Simulation summary

orthorhombic BaCuAl2 (Cmcm)
functional: r2SCAN meta-GGA
optical absorption per unit volume of a small spherical particle in water between 400 and 700 nm: 17 μm²/μm³
optical absorption per unit volume of a small spherical particle in water between 700 and 1350 nm: 7.9 μm²/μm³

Ba3Zn4Al4 (I-43m)
functional: r2SCAN meta-GGA
optical absorption per unit volume of a small spherical particle in water between 400 and 700 nm: 16 μm²/μm³
optical absorption per unit volume of a small spherical particle in water between 700 and 1350 nm: 6.0 μm²/μm³

LuPtGe (Pnma)
functional: r2SCAN meta-GGA
optical absorption per unit volume of a small spherical particle in water between 400 and 700 nm: 16 μm²/μm³
optical absorption per unit volume of a small spherical particle in water between 700 and 1350 nm: 7.6 μm²/μm³

tetragonal Ag2CuAlTe4 (I-4)
functional: r2SCAN+rVV10
optical absorption per unit volume of a small spherical particle in water between 400 and 700 nm: 6.2 μm²/μm³
optical absorption per unit volume of a small spherical particle in water between 700 and 1350 nm: 30 μm²/μm³

Sc4P3S (Pm-3m)
functional: r2SCAN meta-GGA
optical absorption per unit volume of a small spherical particle in water between 400 and 700 nm: 13 μm²/μm³
optical absorption per unit volume of a small spherical particle in water between 700 and 1350 nm: 10 μm²/μm³

hexagonal Zr6MnSe2 (P-62m)
functional: r2SCAN meta-GGA
optical absorption per unit volume of a small spherical particle in water between 400 and 700 nm: 14 μm²/μm³
optical absorption per unit volume of a small spherical particle in water between 700 and 1350 nm: 4.2 μm²/μm³

Heusler YbPd2Sn
functional: r2SCAN meta-GGA
optical absorption per unit volume of a small spherical particle in water between 400 and 700 nm: 28 μm²/μm³
optical absorption per unit volume of a small spherical particle in water between 700 and 1350 nm: 7.1 μm²/μm³

Pd6Cu5Ga (Cmmm)
functional: r2SCAN meta-GGA
optical absorption per unit volume of a small spherical particle in water between 400 and 700 nm: 20 μm²/μm³
optical absorption per unit volume of a small spherical particle in water between 700 and 1350 nm: 4.6 μm²/μm³